Simulation summary

Task: estimate the r²SCAN+rVV10 result for orthorhombic FeTe4 in Cmcm, No. 63.
Answer: volume 26.5 Å³ per atom

Q: What does DFT (r2SCAN) give for monoclinic CdTi2Se4 in C2/m, No. 12 (remark: the magnetic order is undecided)?
A: The largest atomic moment is 0.80 μB, the magnetisation is 0.15 T, the size of the spin polarisation at Fermi level is 99 % and the lead of parallel spins over the best other order is 1 meV per magnetic atom.

Task: estimate the r²SCAN+U result for Ti2OsO6 in P21/c.
Answer: bulk modulus 245 GPa

Q: What does DFT (r2SCAN) give for AlTa3N6 in Cmcm?
A: The net magnetic moment is 0.00 μB per atom.

Task: estimate the DFT (r2SCAN) result for hexagonal Cs9MgI11 in P63, No. 173.
Answer: formation energy -1.65 eV per atom

Task: estimate the r²SCAN+U result for Fe3Mo2F15 in C2/m.
Answer: shear modulus 28 GPa and Young's modulus 70 GPa

Task: estimate the hybrid DFT (HSE06) result for tetragonal LaMn3AlN4 in I41/a, No. 88.
Answer: largest atomic moment 3.82 μB, magnetisation 0.00 T and lead of parallel spins over the best other order -454 meV per magnetic atom

Task: estimate the r²SCANh result for monoclinic HgTa4O11 in C2/c, No. 15.
Answer: calculated least direct gap 4.37 eV, calculated band gap with spin-orbit coupling 4.31 eV, density 9.31 g/cm³ and energy above competing phases 2 meV/atom

Q: What does DFT (r2SCAN) give for La2Dy2Mg2InAl in P-4m2 (remark: 4f moments left out)?
A: The net magnetic moment is 0.00 μB per atom.

Task: estimate the DFT (r2SCAN) result for rhombohedral Li2In3Bi3(10-17) in R3m, No. 160.
Answer: surface energy 0.35 J/m²

Task: estimate the DFT (r2SCAN) result for orthorhombic CaFeN2 in Fdd2, No. 43.
Answer: largest atomic moment 2.41 μB, magnetisation 0.00 T, size of the spin polarisation at Fermi level 0.00 % and lead of parallel spins over the best other order -442.6 meV per magnetic atom

Task: estimate the hybrid DFT (HSE06) result for orthorhombic Cd3TeSe2 in Fdd2, No. 43.
Answer: calculated least direct gap 1.44 eV and calculated band gap with spin-orbit coupling 1.25 eV